First-principles data

With RPBE, we obtain for diffusion of the pair of substitutional Cl and a vacancy on Al sites along the Σ11 (113)[1-10] symmetric tilt grain boundary in L12 Al3Sc (remark: not checked against measurements; a lower path may exist) a migration barrier (along [1-10]) of 1.64 eV, a migration barrier (along [33-2]) of 1.84 eV, a migration barrier in the easiest direction minus the bulk's of 0.23 eV and a migration barrier in the easiest direction minus the bulk's, plus the segregation energy of -0.62 eV. Calculations on Au diffusion via vacancies in Al$_3$Nb (space group I4/mmm, #139) (substitutional on the Al site, paired with V_Al) with RPBE on r²SCAN geometries (remark: not checked against measurements; activation energies built on it missed their lab check) yield a migration barrier (within the (001) plane) of 1.47 eV, a upper bound on the migration barrier (in all three dimensions) of 1.67 eV and a top of the highest hop in which the guest moves (above the lowest guest-vacancy pair) of 1.47 eV. Calculations on Os migration by the vacancy mechanism in MoN (space group Pnma) (on Mo's site, paired with a vacancy of Mo, axes b < c < a) with optB86b-vdW on r²SCAN geometries (remark: not checked against measurements; the perfect host can distort, which makes this less sure; activation energies built on it missed their lab check) yield a migration barrier (along [100]) of 3.15 eV, a upper bound on the migration barrier (in all three dimensions) of 3.15 eV and a top of the highest hop in which the guest moves (above the lowest guest-vacancy pair) of 1.67 eV. Calculations on La diffusion via vacancies in Ag (space group Fm-3m, #225) (substitutional on the Ag site, paired with V_Ag) with PBEsol on r²SCAN geometries (remark: not checked against measurements) yield a migration barrier (in all three dimensions) of 0.66 eV, a top of the highest hop in which the guest moves (above the lowest guest-vacancy pair) of 0.12 eV and a solute-vacancy binding energy (positive if they attract) of 0.36 eV. With optB86b-vdW on r²SCAN geometries, we obtain for interstitial Re (Re$_\text{i}$) diffusion in TiB$_2$ (space group P6/mmm, #191) (remark: not checked against measurements) a migration barrier (within the (001) plane) of 0.62 eV, a migration barrier (in all three dimensions) of 1.47 eV, an energy of the true interstitial above the lowest form, where it takes a host atom's site of 0.12 eV and a migration barrier as a true interstitial, never resting on a host atom's site of 0.50 eV. With r2SCAN, we obtain for Cr diffusion via vacancies in CoSi$_2$ (space group Fm-3m, #225) (substitutional on the Co site, paired with V_Co) (remark: not checked against measurements; an upper bound; activation energies built on it missed their lab check) a migration barrier (in all three dimensions) of 2.65 eV and a top of the highest hop in which the guest moves (above the lowest guest-vacancy pair) of 2.15 eV. With PBEsol on r²SCAN geometries, we obtain for interstitial Cr (Cr$_\text{i}$) diffusion in TiSi$_2$ (space group Cmcm, #63) (b > c > a) (remark: not checked against measurements) a migration barrier (within the (010) plane) of 3.33 eV, a upper bound on the migration barrier (in all three dimensions) of 3.72 eV and a solution energy at the highest saddle (against bulk Cr) of 5.32 eV. With r2SCAN, we obtain for substitutional Ge–V_Ru pair diffusion along the Σ3 (112)[1-10] symmetric tilt grain boundary in CsCl-type RuAl (remark: not checked against measurements; the defect's lowest form includes an antisite, and might come apart; a path might leave an antisite behind) a migration barrier (along [1-10]) of 2.16 eV, a migration barrier (along [11-1]) of 2.90 eV, a migration barrier in the easiest direction minus the bulk's of -0.31 eV and a migration barrier in the easiest direction minus the bulk's, plus the segregation energy of -1.33 eV.